DFT results

formula & symmetry & case & theory & remark & average electron effective mass [m_0] \\
\hline
Ga₂AlP₃ & No. 8 & at a pressure of 2 GPa & PBEsol+D3 & doubtful & 0.28 \\
C₂₈H₁₂F₄N₄O₂S₂ & No. 2 & - & DFT (LDA) & doubtful: the gap is so narrow that the bands may be inverted & 2.12 \\
Pb₃CdSSe₃ & No. 44 & -1% uniaxial deformation along [100] & r²SCAN+rVV10 & doubtful & 0.43 \\
Ge₂N₂O & No. 44 & (100) biaxial strain, ε = -1% & r²SCAN+rVV10 & - & 0.32 \\
C₆H₁₄P₄O₄Te₂ & No. 2 & (001) biaxial strain, ε = +1.2% & HSE06+D3(BJ) & - & 0.85 \\
Ti₃Pt₂NiGe₃ & No. 156 & - & hybrid DFT (HSE06) & - & 1.44 \\
C₅H₉F₄Hg₂NO₂ & No. 1 & - & rVV10 & - & 1.32 \\
Cs₂PdTeO₆ & No. 164 & - & DFT (r2SCAN) & - & 4.33 \\
Na2GaH5 & P4/mmm & - & DFT (r2SCAN) & - & 0.38 \\
Zn₈SSe₂Te₅ & No. 25 & - & AM05 & - & 0.10 \\
Li₈SnSiO₈ & No. 38 & - & hybrid DFT (HSE06) & - & 0.65 \\
Cd5S4Te & I-4 & - & hybrid DFT (HSE06) & - & 0.15 \\
pseudobrookite-type Sc₂TiO₅ & - & - & DFT (r2SCAN) & - & 3.48 \\
YNaGe2S4 & P2/m & - & DFT (r2SCAN) & - & 0.60 \\
Na2LaYSe4 & P2/m & - & DFT-PBEsol & doubtful & 0.52 \\
C₂Cl₃N & No. 36 & at a pressure of 3 GPa & DFT (LDA) & - & 1.21 \\
Rb₅LiSbAs & No. 160 & - & DFT (r2SCAN) & - & 0.18 \\
MgZn₄Se₄Te & No. 44 & (001) biaxial strain, ε = -3.6% & DFT (r2SCAN) & - & 0.14 \\
Al₅Ga₃Sb₄As₄ & No. 8 & - & DFT (r2SCAN) & - & 0.20 \\
ZrGeO₄ & No. 8 & - & DFT-PBEsol & doubtful: two programs disagree under PBEsol & 0.60 \\
AuBSe₂ & No. 122 & - & DFT (r2SCAN) & - & 0.10 \\
C₁₆H₁₀HgN₄O₂ & No. 2 & at a pressure of 4 GPa & rVV10 & - & 0.63 \\
Li₂ReI₆ & No. 162 & - & r²SCAN+rVV10 & not the ground state; doubtful & 1.10 \\
C4H3BrN2 & P21/c & - & r²SCAN+D4 & - & 4.00 \\